Simulation summary

hydroxylated α-cristobalite SiO$_2$(101) (single silanols, 4.9 OH/nm²), band of the O-H stretch of weakly hydrogen-bonded OH bonded to Si (the lower in wavenumber of 2 such; one mode per cell) at the reacting site after the step Sn-O-H* + HfCl4 → Sn-O-HfCl3* + HCl (earlier: SnCl4 binds at O-H and loses Cl as HCl, then H2O replaces the grafted group's Cl with OH, releasing HCl (three times)), 1.6 nm² cell by r²SCAN+rVV10 (remark: not checked against measurements; the product may have lower forms) -> integrated IR absorption intensity per cell, polarised along the surface normal 180 km/mol
β-Si$_3$N$_4$(0001) with 6.0 NH$_2$/nm² and 6.0 NH/nm², band of the N-H stretch of hydrogen-bonded NH bonded to two Si (the lower in wavenumber of 2 such; one mode per cell) at the reacting site before the step N-H* + N-Hf(NH2)3* → (N)2Hf(NH2)2* + NH3 (earlier: HfCl4 binds at N-H and loses Cl as HCl, then NH3 replaces the grafted group's Cl with NH2, releasing HCl (three times)), 1.5 nm² cell by DFT (PBEsol) (remark: not checked against measurements) -> integrated IR absorption intensity per cell, polarised along the surface normal 51 km/mol
Ru(0001) + 1/4 ML O (hcp hollows, 2×2), band of the rock of CH2 bonded to C and two Ru (one mode per cell) at the reacting site after the step ZnEt2 → ZnEt* + Et*, 1.0 nm² cell by r²SCAN+rVV10 (remark: not checked against measurements; the product may have lower forms) -> integrated IR absorption intensity per cell, polarised along the surface normal 1.2 km/mol
otherwise H-covered Si(001)-2×1, band of the symmetric Si-H stretch of SiH2 bonded to Cl and Ge (one mode per cell) at the reacting site after the step SiH2Cl2(g) → SiH2Cl* + Cl* (at the two atoms of one dimer (bare Si and bare Ge)), 2.4 nm² cell by r²SCAN+rVV10 (remark: not checked against measurements; the product may have lower forms) -> integrated IR absorption intensity per cell, polarised along the surface normal 0.4 km/mol
OH-terminated amorphous InGaZnO$_4$ (6.9 OH nm⁻²), band of the O-H stretch of OH bonded to Ga (one mode per cell) at the reacting site before the step O-H* + MoO2Cl2 → O-MoO2Cl* + HCl, 1.2 nm² cell by DFT (PBEsol) (remark: not checked against measurements; one small patch, and a learned potential made the glass; rough, from few k-points) -> infrared band strength per cell, summed over the two in-plane axes 14 km/mol
hydroxylated α-Al2O3(0001), with 15.3 bridging OH per nm², band of the O-H stretch of hydrogen-bonded OH bonded to two Al (2 modes per cell) at the reacting site before the step O-H* + HfBr4 → O-HfBr3* + HBr, 1.4 nm² cell by rev-vdW-DF2 (remark: not checked against measurements) -> integrated IR absorption intensity per cell, polarised along the surface normal 0.4 km/mol
aminated monoclinic HfO2(001), with 3.8 bridging NH2 and 3.8 bridging OH per nm², band of the Mo-N stretch of NH bonded to two Hf and Mo (mixed with the skeletal bend at Hf bonded to N and five O; one mode per cell) at the reacting site after the step N-H* + MoO2Cl2 → N-MoO2Cl* + HCl, 1.1 nm² cell by DFT (PBEsol) (remark: not checked against measurements; the product may have lower forms; rough, from few k-points) -> infrared band strength per cell, summed over the two in-plane axes 94 km/mol